Calculated properties

Ta2WCo9 [#164] was studied in GGA-PBEsol, where its D(E) averaged from about 0.4 eV below to about 0.4 eV above E_F equals 0.943 states/eV per atom, its Voigt–Reuss–Hill shear modulus equals 163.5 GPa, its E_VRH equals 411.9 GPa, its stiffness matrix element C11 equals 526.5 GPa, its stiffness matrix element C12 equals 178.2 GPa and its stiffness matrix element C13 equals 152.1 GPa. Within GGA-PBEsol, a neutral Mn-on-Ti antisite (8-fold site) in Ti3MnPd4 [P4/mmm] (32-atom cell) is found to have a D(E) averaged from about 0.4 eV below to about 0.4 eV above E_F of 0.662 states/eV per atom, a spin polarization near the Fermi level of -3.93 %, a total magnetic moment per cell of 3.704 μB and a max. atomic spin moment m_s of 3.633 μB. Within HSE06+D3(BJ), Zr3SeTe5 [#156] is found to have a D(E) averaged from about 0.4 eV below to about 0.4 eV above E_F of 0.154 states/eV per atom. Within HSE03, a fluorine-on-carbon substitution (site 1 of 2) in Nb4WC2N3 [#156] (substituted fraction x = 1/8) is found to have a D(E) averaged from about 0.4 eV below to about 0.4 eV above E_F of 0.217 states/eV per atom. Within GGA-PBEsol, Co3Ni5 [#25] is found to have a D(E) averaged from about 0.4 eV below to about 0.4 eV above E_F of 1.214 states/eV per atom, a spin polarization near the Fermi level of -65.53 % and a max. atomic spin moment m_s of 1.721 μB. A nickel-on-iridium substitution (site 1 of 2) in W2Ir3Co3 [#38] (substituted fraction x = 1/12) was studied in r²SCAN, where its D(E) averaged from about 0.4 eV below to about 0.4 eV above E_F equals 0.544 states/eV per atom, its spin polarization near the Fermi level equals 8.28 %, its total magnetic moment per cell equals 12.22 μB and its max. atomic spin moment m_s equals 1.481 μB. A chlorine-on-sulfur substitution (site 3 of 4) in NbWS2Se2 [#8] (substituted fraction x = 1/8) was studied in r2SCAN+D3(BJ) (remark: doubtful: the average over energy may be far from the value at the Fermi level itself, and can even change the other way), where its D(E) averaged from about 0.4 eV below to about 0.4 eV above E_F equals 0.349 states/eV per atom. Neutral interstitial hydrogen in Hf4NbC2N3 [#107] (50 atoms/cell) was studied in r²SCAN, where its D(E) averaged from about 0.4 eV below to about 0.4 eV above E_F equals 0.276 states/eV per atom. Within BEEF-vdW, a neutral nitrogen-site vacancy (site 2 of 3) in Ta4Nb4CN3 [#156] (48 atoms/cell) is found to have a D(E) averaged from about 0.4 eV below to about 0.4 eV above E_F of 0.498 states/eV per atom. Ti8CoRu11Ir4Al8 [#107] was studied in optB88-vdW, where its D(E) averaged from about 0.4 eV below to about 0.4 eV above E_F equals 0.297 states/eV per atom. A substitutional nickel dopant in bcc Au (3.12% Ni doping) was studied in r²SCAN, where its D(E) averaged from about 0.4 eV below to about 0.4 eV above E_F equals 0.328 states/eV per atom. Within HSE12s, a cobalt-on-manganese substitution in Mn2Fe4PdNi5 [#10] (substituted fraction x = 1/4) is found to have a D(E) averaged from about 0.4 eV below to about 0.4 eV above E_F of 0.290 states/eV per atom, a spin polarization near the Fermi level of -40.62 %, a total magnetic moment per cell of 48.42 μB and a max. atomic spin moment m_s of 4.048 μB. Cu2HgSnSe2Te2 [C2] was studied in r2SCAN+SOC, where its D(E) averaged from about 0.4 eV below to about 0.4 eV above E_F equals 0.100 states/eV per atom. Within r2SCAN+SOC, Nb3Cu [P4/nmm] is found to have a D(E) averaged from about 0.4 eV below to about 0.4 eV above E_F of 0.839 states/eV per atom. Within GGA-PBEsol, a selenium-on-sulfur substitution (site 1 of 2) in Zr6B2CS3 [#2] (substituted fraction x = 1/9) is found to have a D(E) averaged from about 0.4 eV below to about 0.4 eV above E_F of 0.337 states/eV per atom. Within MS-PBEl, a neutral sulfur-site vacancy (site 1 of 2) in BaHf4S8 [#166] (26 atoms/cell) is found to have a D(E) averaged from about 0.4 eV below to about 0.4 eV above E_F of 0.427 states/eV per atom. HfRhSi [#62] was studied in GGA-PBEsol, where its D(E) averaged from about 0.4 eV below to about 0.4 eV above E_F equals 0.608 states/eV per atom, its Voigt–Reuss–Hill shear modulus equals 107.4 GPa, its E_VRH equals 274.3 GPa, its Hill-averaged Poisson ratio equals 0.277, its longitudinal sound speed in the polycrystalline material equals 5.592 km/s and its v_t (polycrystal) equals 3.108 km/s. A neutral scandium-on-platinum antisite in ScPtAl [#62] (24 atoms/cell) was studied in r²SCAN, where its D(E) averaged from about 0.4 eV below to about 0.4 eV above E_F equals 0.551 states/eV per atom. Within r²SCAN, a palladium-on-copper substitution (site 2 of 3) in eta2-AlCu (substituted fraction x = 1/15) is found to have a D(E) averaged from about 0.4 eV below to about 0.4 eV above E_F of 0.192 states/eV per atom. ZrB2 [#164] was studied in HSE, where its D(E) averaged from about 0.4 eV below to about 0.4 eV above E_F equals 0.080 states/eV per atom. Within HISS, Al4Zr2C5 [R-3m] is found to have a D(E) averaged from about 0.4 eV below to about 0.4 eV above E_F of 0.095 states/eV per atom. A strontium-on-yttrium substitution (next to 6 Ag and 4 Au) in Y2AuAg3 [#99] (substituted fraction x = 1/8) was studied in OFR2, where its D(E) averaged from about 0.4 eV below to about 0.4 eV above E_F equals 0.384 states/eV per atom. Ti substituting for Mo in Hf2MoZn2 [Cmmm] (1 in 7) was studied in rev-vdW-DF2, where its D(E) averaged from about 0.4 eV below to about 0.4 eV above E_F equals 0.805 states/eV per atom. YCu3Al2 [#191] was studied in HSE, where its D(E) averaged from about 0.4 eV below to about 0.4 eV above E_F equals 0.355 states/eV per atom. Within vdW-DF2, Pd5Se4 [P21/c] is found to have a D(E) averaged from about 0.4 eV below to about 0.4 eV above E_F of 0.440 states/eV per atom. A tellurium-on-sulfur substitution (next to 1 Ta and 2 V) in Ta2WVS8 [#25] (substituted fraction x = 1/16) was studied in r2SCAN+D3(BJ)-ATM, where its D(E) averaged from about 0.4 eV below to about 0.4 eV above E_F equals 0.287 states/eV per atom, its spin polarization near the Fermi level equals -5.94 %, its total magnetic moment per cell equals 3.91 μB and its max. atomic spin moment m_s equals 1.308 μB. A neutral tungsten-on-titanium antisite (site 2 of 4) in WTi8CrC10 [#12] (40 atoms/cell) was studied in GGA-PBEsol (remark: doubtful), where its D(E) averaged from about 0.4 eV below to about 0.4 eV above E_F equals 0.298 states/eV per atom, its total magnetic moment per cell equals 0.090 μB and its max. atomic spin moment m_s equals 1.222 μB. Ti3B4 [#71] was studied in GGA-PBEsol, where its D(E) averaged from about 0.4 eV below to about 0.4 eV above E_F equals 0.411 states/eV per atom. Within optB88-vdW, KZrTe2 [#160] is found to have a D(E) averaged from about 0.4 eV below to about 0.4 eV above E_F of 0.570 states/eV per atom. RuIr2Si2 [#164] was studied in r²SCAN, where its D(E) averaged from about 0.4 eV below to about 0.4 eV above E_F equals 0.531 states/eV per atom. A neutral palladium-site vacancy in Pd4Ag3Te [#139] (32 atoms/cell) was studied in HSE, where its D(E) averaged from about 0.4 eV below to about 0.4 eV above E_F equals 0.335 states/eV per atom. Ti6IrPd [#200] was studied in HSE, where its D(E) averaged from about 0.4 eV below to about 0.4 eV above E_F equals 0.956 states/eV per atom.